Calculated properties

With HSE06 + one-dimensional multiphonon theory, we obtain for an In-on-P antisite defect in zinc-blende InP [F-43m] (total magnetization (μB): 2 for q = +2, 3 for q = +1) (remark: the spin is unsure; such values missed their lab check badly, and real capture can be far faster) a direct MPE hole capture cross section at 300 K (initial charge +1) of 4.6e-15 cm², a direct MPE hole capture cross section at 150 K (initial charge +1) of 3e-15 cm², a direct MPE hole capture cross section at 450 K (initial charge +1) of 5.1e-15 cm², a direct multiphonon rate coefficient for hole capture at T = 300 K into the defect with initial charge q = +1 of 6.5e-08 cm³/s and an Ea(σp) near 300 K, q = +1 before capture of 0.01 eV.